Calculated properties

AuAsTe2 (P3m1) / SevenNet-0 (machine-learned potential) (remark: doubtful: it relaxed to a cell whose proportions differ from the given one's by over 8%) / energy of formation -0.03 eV per atom
Zr4Nb3N7 (C2/m) / PET-MAD-S 1.6 (machine-learned potential) / energy of formation -1.61 eV per atom
In2GaNAs2 (Cm) / GGA-PBEsol / energy of formation -0.13 eV per atom
Cu3Te2 (P4mm) / GGA-PBEsol / energy of formation -0.04 eV per atom
SnSiGe2 (P-4m2) / DFT-LDA / energy of formation 0.06 eV per atom
ZrGe2SiS8 (C2/m) / SevenNet-0 (machine-learned potential) (remark: doubtful: it relaxed to a cell whose proportions differ from the given one's by over 8%) / energy of formation -0.44 eV per atom
WMoO6 (Pmma) / GGA-PBE / energy of formation -2.06 eV per atom
MgZn3O4 (C2/m) / PBE+D3(BJ) (remark: doubtful: it includes the strain energy of another functional's geometry) / energy of formation -1.71 eV per atom